First-principles data

Formula; Space group; System; Functional; Remark; Isotropic ²⁹Si hyperfine coupling a [MHz]; Axial ²⁹Si hyperfine coupling b (A∥ = a + 2b) [MHz]
diamond cubic Si; Fd-3m; Au on Si's site next to C on Si's site, charge 0, spin 1/2, about Cs symmetry, nucleus: Si with 3 Si at 2.34 to 2.40 Å and 1 Au at 2.47 Å, 3.75 Å from the atom with the most spin, mean of 2 alike; PBEsol on HSE06 geometries; the isotropic part lacks core polarization; -23.6; -5.82
4H-SiC; P63mc, No. 186; Ti at an interstitial site, 4H polytype, charge +3, spin 1/2, about Cs symmetry, nucleus: Si with 4 C at 1.77 to 2.13 Å and 1 Ti at 2.23 Å, 2.23 Å from the atom with the most spin; HSE06; the isotropic part lacks core polarization; 6.39; -4.17